At the EAM (force field) level, β1-Cu3Al (-0.75% uniaxial strain along [111]) (remark: without LO-TO splitting) shows a top zone-centre optical mode of 412 1/cm.
At the DFT-r2SCAN level, Ir4Ni (R-3m) (-3% biaxial strain in the (0001) plane) (remark: without LO-TO splitting) shows a top zone-centre optical mode of 262 1/cm.
At the DFT-PBEsol level, CsHS (P21/m) (-0.5% biaxial strain in the (010) plane) (remark: without LO-TO splitting) shows a top zone-centre optical mode of 2571 1/cm.
According to DFT-PBEsol, Ga2Al2N3P (Cmm2) (remark: without LO-TO splitting) has a top zone-centre optical mode of 597 1/cm.
According to DFT-r2SCAN, Ga2AlP2As (Cm) (-0.8% uniaxial strain along [100]) (remark: without LO-TO splitting) has a top zone-centre optical mode of 440 1/cm.
According to SevenNet-l3i5 (machine-learned potential), Ir2AgZn4 (Cmmm) (remark: without LO-TO splitting) has a top zone-centre optical mode of 239 1/cm.
At the DFT-HSE06 level, Mo2PtRh (I4/mmm) (remark: without LO-TO splitting) shows a top zone-centre optical mode of 230 1/cm.
At the PET-OMat-S (machine-learned potential) level, AlMo7 (P4/mmm) (remark: without LO-TO splitting) shows a top zone-centre optical mode of 316 1/cm.